r2SCAN shifted to the HSE06 gap + SOC run on CsAtCl2 (R-3m) finished: lowest photon energy with direct absorption coefficient α_dir ≥ 1 μm⁻¹ = 3.00 eV, theoretical absorption onset energy minus bandgap = 0.31 eV, lowest photon energy with direct absorption coefficient α_dir ≥ 10 μm⁻¹ = 5.33 eV, α_dir(589 nm) = 0.00 per μm, maximum theoretical PV efficiency for a 0.5-micrometer-thick absorber (direct absorption only) = 4.0 %
r2SCAN+rVV10 shifted to the HSE06 gap run on C12H8N4O14Pr2 (C2/c, no. 15) (remark: 4f levels left out) finished: lowest photon energy with direct absorption coefficient α_dir ≥ 1 μm⁻¹ = 4.58 eV, theoretical absorption onset energy minus bandgap = 0.04 eV, lowest photon energy with direct absorption coefficient α_dir ≥ 10 μm⁻¹ = 4.68 eV, α_dir(589 nm) = 0.00 per μm, maximum theoretical PV efficiency for a 0.5-micrometer-thick absorber (direct absorption only) = 0.0 %
r2SCAN+rVV10 shifted to the HSE06 gap run on C9H12N2O4 (P21, no. 4) finished: lowest photon energy with direct absorption coefficient α_dir ≥ 1 μm⁻¹ = 3.88 eV, theoretical absorption onset energy minus bandgap = 0.07 eV, lowest photon energy with direct absorption coefficient α_dir ≥ 10 μm⁻¹ = 3.88 eV, α_dir(589 nm) = 0.00 per μm, maximum theoretical PV efficiency for a 0.5-micrometer-thick absorber (direct absorption only) = 0.1 %
r2SCAN shifted to the HSE06 gap run on GdTa7O19 (P-6c2) finished: lowest photon energy with direct absorption coefficient α_dir ≥ 1 μm⁻¹ = 5.01 eV, theoretical absorption onset energy minus bandgap = 0.21 eV, lowest photon energy with direct absorption coefficient α_dir ≥ 10 μm⁻¹ = 5.29 eV, α_dir(589 nm) = 0.00 per μm, maximum theoretical PV efficiency for a 0.5-micrometer-thick absorber (direct absorption only) = 0.0 %
r2SCAN+rVV10 shifted to the HSE06 gap run on GaH2Cl3 (Cmcm, no. 63) finished: lowest photon energy with direct absorption coefficient α_dir ≥ 1 μm⁻¹ = 4.93 eV, theoretical absorption onset energy minus bandgap = 0.31 eV, lowest photon energy with direct absorption coefficient α_dir ≥ 10 μm⁻¹ = 6.09 eV, α_dir(589 nm) = 0.00 per μm, maximum theoretical PV efficiency for a 0.5-micrometer-thick absorber (direct absorption only) = 0.0 %
r2SCAN+rVV10 shifted to the HSE06 gap run on RbAtBr4 (C2/c, no. 15) finished: lowest photon energy with direct absorption coefficient α_dir ≥ 1 μm⁻¹ = 3.07 eV, theoretical absorption onset energy minus bandgap = 0.26 eV, lowest photon energy with direct absorption coefficient α_dir ≥ 10 μm⁻¹ = 3.54 eV, α_dir(589 nm) = 0.00 per μm, maximum theoretical PV efficiency for a 0.5-micrometer-thick absorber (direct absorption only) = 3.8 %
r2SCAN+rVV10 shifted to the HSE06 gap run on CaS2O3·6H2O (P-1, no. 2) finished: lowest photon energy with direct absorption coefficient α_dir ≥ 1 μm⁻¹ = 5.87 eV, theoretical absorption onset energy minus bandgap = 0.11 eV, lowest photon energy with direct absorption coefficient α_dir ≥ 10 μm⁻¹ = 6.10 eV, α_dir(589 nm) = 0.00 per μm, maximum theoretical PV efficiency for a 0.5-micrometer-thick absorber (direct absorption only) = 0.0 %
r2SCAN+rVV10 shifted to the HSE06 gap run on CsKAl2Cl8 (R-3, no. 148) finished: lowest photon energy with direct absorption coefficient α_dir ≥ 1 μm⁻¹ = 7.27 eV, theoretical absorption onset energy minus bandgap = 0.26 eV, lowest photon energy with direct absorption coefficient α_dir ≥ 10 μm⁻¹ = 7.92 eV, α_dir(589 nm) = 0.00 per μm, maximum theoretical PV efficiency for a 0.5-micrometer-thick absorber (direct absorption only) = 0.0 %
r2SCAN shifted to the HSE06 gap run on h-terbium indate (remark: 4f levels left out) finished: lowest photon energy with direct absorption coefficient α_dir ≥ 1 μm⁻¹ = 3.84 eV, theoretical absorption onset energy minus bandgap = 0.31 eV, lowest photon energy with direct absorption coefficient α_dir ≥ 10 μm⁻¹ = 4.49 eV, α_dir(589 nm) = 0.00 per μm, maximum theoretical PV efficiency for a 0.5-micrometer-thick absorber (direct absorption only) = 0.2 %
r2SCAN shifted to the HSE06 gap run on Cs7Ca4(N3)15 (P-1, no. 2) finished: lowest photon energy with direct absorption coefficient α_dir ≥ 1 μm⁻¹ = 5.45 eV, theoretical absorption onset energy minus bandgap = 0.16 eV, lowest photon energy with direct absorption coefficient α_dir ≥ 10 μm⁻¹ = 5.63 eV, α_dir(589 nm) = 0.00 per μm, maximum theoretical PV efficiency for a 0.5-micrometer-thick absorber (direct absorption only) = 0.0 %
r2SCAN shifted to the HSE06 gap run on lithium fluorosilicate (P321, no. 150) finished: lowest photon energy with direct absorption coefficient α_dir ≥ 1 μm⁻¹ = 11.35 eV, theoretical absorption onset energy minus bandgap = 0.33 eV, lowest photon energy with direct absorption coefficient α_dir ≥ 10 μm⁻¹ = 11.74 eV, α_dir(589 nm) = 0.00 per μm, maximum theoretical PV efficiency for a 0.5-micrometer-thick absorber (direct absorption only) = 0.0 %
r2SCAN+U shifted to the HSE06 gap run on NaLiMn2F6 (R3, no. 146) finished: lowest photon energy with direct absorption coefficient α_dir ≥ 1 μm⁻¹ = 6.19 eV, theoretical absorption onset energy minus bandgap = 0.92 eV, lowest photon energy with direct absorption coefficient α_dir ≥ 10 μm⁻¹ = 6.93 eV, α_dir(589 nm) = 0.00 per μm, maximum theoretical PV efficiency for a 0.5-micrometer-thick absorber (direct absorption only) = 0.0 %
r2SCAN+U+rVV10 shifted to the HSE06 gap run on KBa2CrCl8 (P-1, no. 2) finished: lowest photon energy with direct absorption coefficient α_dir ≥ 1 μm⁻¹ = 3.62 eV, theoretical absorption onset energy minus bandgap = 0.03 eV, lowest photon energy with direct absorption coefficient α_dir ≥ 10 μm⁻¹ = 4.47 eV, α_dir(589 nm) = 0.00 per μm, maximum theoretical PV efficiency for a 0.5-micrometer-thick absorber (direct absorption only) = 0.6 %
r2SCAN shifted to the HSE06 gap run on NaHgGaF6 (P-31c, no. 163) finished: lowest photon energy with direct absorption coefficient α_dir ≥ 1 μm⁻¹ = 5.77 eV, theoretical absorption onset energy minus bandgap = 0.77 eV, lowest photon energy with direct absorption coefficient α_dir ≥ 10 μm⁻¹ = 6.51 eV, α_dir(589 nm) = 0.00 per μm, maximum theoretical PV efficiency for a 0.5-micrometer-thick absorber (direct absorption only) = 0.0 %
r2SCAN shifted to the HSE06 gap + SOC run on KNaTl2I4 (P2/m, no. 10) finished: lowest photon energy with direct absorption coefficient α_dir ≥ 1 μm⁻¹ = 3.25 eV, theoretical absorption onset energy minus bandgap = 0.12 eV, lowest photon energy with direct absorption coefficient α_dir ≥ 10 μm⁻¹ = 3.79 eV, α_dir(589 nm) = 0.00 per μm, maximum theoretical PV efficiency for a 0.5-micrometer-thick absorber (direct absorption only) = 2.4 %
r2SCAN+rVV10 shifted to the HSE06 gap run on Y(NH3)5(BH4)3 (P63, no. 173) finished: lowest photon energy with direct absorption coefficient α_dir ≥ 1 μm⁻¹ = 6.62 eV, theoretical absorption onset energy minus bandgap = 0.18 eV, lowest photon energy with direct absorption coefficient α_dir ≥ 10 μm⁻¹ = 6.89 eV, α_dir(589 nm) = 0.00 per μm, maximum theoretical PV efficiency for a 0.5-micrometer-thick absorber (direct absorption only) = 0.0 %
r2SCAN shifted to the HSE06 gap run on NaAg(NO3)2 (C2/c, no. 15) finished: lowest photon energy with direct absorption coefficient α_dir ≥ 1 μm⁻¹ = 4.34 eV, theoretical absorption onset energy minus bandgap = 0.34 eV, lowest photon energy with direct absorption coefficient α_dir ≥ 10 μm⁻¹ = 4.85 eV, α_dir(589 nm) = 0.00 per μm, maximum theoretical PV efficiency for a 0.5-micrometer-thick absorber (direct absorption only) = 0.0 %
r2SCAN shifted to the HSE06 gap run on Ba3Sr2Ca4Mg3Si6O24 (P3, no. 143) finished: lowest photon energy with direct absorption coefficient α_dir ≥ 1 μm⁻¹ = 7.03 eV, theoretical absorption onset energy minus bandgap = 0.23 eV, lowest photon energy with direct absorption coefficient α_dir ≥ 10 μm⁻¹ = 7.62 eV, α_dir(589 nm) = 0.00 per μm, maximum theoretical PV efficiency for a 0.5-micrometer-thick absorber (direct absorption only) = 0.0 %
r2SCAN+rVV10 shifted to the HSE06 gap run on Na4SeS (I41/amd, no. 141) finished: lowest photon energy with direct absorption coefficient α_dir ≥ 1 μm⁻¹ = 3.29 eV, theoretical absorption onset energy minus bandgap = 0.02 eV, lowest photon energy with direct absorption coefficient α_dir ≥ 10 μm⁻¹ = 4.03 eV, α_dir(589 nm) = 0.00 per μm, maximum theoretical PV efficiency for a 0.5-micrometer-thick absorber (direct absorption only) = 2.3 %
r2SCAN+rVV10 shifted to the HSE06 gap run on C4H9Cl3Sn (P21/m, no. 11) finished: lowest photon energy with direct absorption coefficient α_dir ≥ 1 μm⁻¹ = 4.57 eV, theoretical absorption onset energy minus bandgap = 0.07 eV, lowest photon energy with direct absorption coefficient α_dir ≥ 10 μm⁻¹ = 4.65 eV, α_dir(589 nm) = 0.00 per μm, maximum theoretical PV efficiency for a 0.5-micrometer-thick absorber (direct absorption only) = 0.0 %
r2SCAN shifted to the HSE06 gap run on LiN2HO6 (C2/c, no. 15) finished: lowest photon energy with direct absorption coefficient α_dir ≥ 1 μm⁻¹ = 5.43 eV, theoretical absorption onset energy minus bandgap = 0.23 eV, lowest photon energy with direct absorption coefficient α_dir ≥ 10 μm⁻¹ = 6.08 eV, α_dir(589 nm) = 0.00 per μm, maximum theoretical PV efficiency for a 0.5-micrometer-thick absorber (direct absorption only) = 0.0 %
r2SCAN+U+rVV10 shifted to the HSE06 gap run on RbCoAlCl6 (C2, no. 5) finished: lowest photon energy with direct absorption coefficient α_dir ≥ 1 μm⁻¹ = 4.44 eV, theoretical absorption onset energy minus bandgap = 0.08 eV, lowest photon energy with direct absorption coefficient α_dir ≥ 10 μm⁻¹ = 5.83 eV, α_dir(589 nm) = 0.00 per μm, maximum theoretical PV efficiency for a 0.5-micrometer-thick absorber (direct absorption only) = 0.0 %
r2SCAN shifted to the HSE06 gap run on RbNa2AlH6 (R3) finished: lowest photon energy with direct absorption coefficient α_dir ≥ 1 μm⁻¹ = 4.54 eV, theoretical absorption onset energy minus bandgap = 0.87 eV, lowest photon energy with direct absorption coefficient α_dir ≥ 10 μm⁻¹ = 5.32 eV, α_dir(589 nm) = 0.00 per μm, maximum theoretical PV efficiency for a 0.5-micrometer-thick absorber (direct absorption only) = 0.0 %
r2SCAN+rVV10 shifted to the HSE06 gap run on NaTlSr2Cl6 (R3, no. 146) finished: lowest photon energy with direct absorption coefficient α_dir ≥ 1 μm⁻¹ = 5.33 eV, theoretical absorption onset energy minus bandgap = 0.02 eV, lowest photon energy with direct absorption coefficient α_dir ≥ 10 μm⁻¹ = 5.76 eV, α_dir(589 nm) = 0.00 per μm, maximum theoretical PV efficiency for a 0.5-micrometer-thick absorber (direct absorption only) = 0.0 %
r2SCAN+rVV10 shifted to the HSE06 gap run on KNaTcBr6 (P-31c, no. 163) finished: lowest photon energy with direct absorption coefficient α_dir ≥ 1 μm⁻¹ = 2.95 eV, theoretical absorption onset energy minus bandgap = 0.05 eV, lowest photon energy with direct absorption coefficient α_dir ≥ 10 μm⁻¹ = 3.07 eV, α_dir(589 nm) = 0.00 per μm, maximum theoretical PV efficiency for a 0.5-micrometer-thick absorber (direct absorption only) = 5.1 %
r2SCAN shifted to the HSE06 gap run on SrGaF5 (C2/c, no. 15) finished: lowest photon energy with direct absorption coefficient α_dir ≥ 1 μm⁻¹ = 8.70 eV, theoretical absorption onset energy minus bandgap = 0.35 eV, lowest photon energy with direct absorption coefficient α_dir ≥ 10 μm⁻¹ = 9.38 eV, α_dir(589 nm) = 0.00 per μm, maximum theoretical PV efficiency for a 0.5-micrometer-thick absorber (direct absorption only) = 0.0 %
r2SCAN+rVV10 shifted to the HSE06 gap run on C2H4CdN8O2 (P-1) finished: lowest photon energy with direct absorption coefficient α_dir ≥ 1 μm⁻¹ = 5.21 eV, theoretical absorption onset energy minus bandgap = 0.36 eV, lowest photon energy with direct absorption coefficient α_dir ≥ 10 μm⁻¹ = 5.38 eV, α_dir(589 nm) = 0.00 per μm, maximum theoretical PV efficiency for a 0.5-micrometer-thick absorber (direct absorption only) = 0.0 %
r2SCAN+rVV10 shifted to the HSE06 gap run on CdH2SCl2 (Cmc21) finished: lowest photon energy with direct absorption coefficient α_dir ≥ 1 μm⁻¹ = 4.88 eV, theoretical absorption onset energy minus bandgap = 0.15 eV, lowest photon energy with direct absorption coefficient α_dir ≥ 10 μm⁻¹ = 5.58 eV, α_dir(589 nm) = 0.00 per μm, maximum theoretical PV efficiency for a 0.5-micrometer-thick absorber (direct absorption only) = 0.0 %
r2SCAN shifted to the HSE06 gap run on Rb2Sn(OH)6 (R-3) finished: lowest photon energy with direct absorption coefficient α_dir ≥ 1 μm⁻¹ = 5.83 eV, theoretical absorption onset energy minus bandgap = 0.20 eV, lowest photon energy with direct absorption coefficient α_dir ≥ 10 μm⁻¹ = 6.80 eV, α_dir(589 nm) = 0.00 per μm, maximum theoretical PV efficiency for a 0.5-micrometer-thick absorber (direct absorption only) = 0.0 %
r2SCAN shifted to the HSE06 gap run on Na6TlF12 (R-3, no. 148) finished: lowest photon energy with direct absorption coefficient α_dir ≥ 1 μm⁻¹ = 3.62 eV, theoretical absorption onset energy minus bandgap = 0.85 eV, lowest photon energy with direct absorption coefficient α_dir ≥ 10 μm⁻¹ = 4.01 eV, α_dir(589 nm) = 0.00 per μm, maximum theoretical PV efficiency for a 0.5-micrometer-thick absorber (direct absorption only) = 1.5 %
r2SCAN+rVV10 shifted to the HSE06 gap run on BaYGaS4 (P21/m) finished: lowest photon energy with direct absorption coefficient α_dir ≥ 1 μm⁻¹ = 3.79 eV, theoretical absorption onset energy minus bandgap = 1.14 eV, lowest photon energy with direct absorption coefficient α_dir ≥ 10 μm⁻¹ = 4.22 eV, α_dir(589 nm) = 0.00 per μm, maximum theoretical PV efficiency for a 0.5-micrometer-thick absorber (direct absorption only) = 0.7 %
r2SCAN shifted to the HSE06 gap run on Ba2Cu2O3 (C2/m, no. 12) finished: lowest photon energy with direct absorption coefficient α_dir ≥ 1 μm⁻¹ = 3.70 eV, theoretical absorption onset energy minus bandgap = 0.17 eV, lowest photon energy with direct absorption coefficient α_dir ≥ 10 μm⁻¹ = 3.95 eV, α_dir(589 nm) = 0.00 per μm, maximum theoretical PV efficiency for a 0.5-micrometer-thick absorber (direct absorption only) = 0.6 %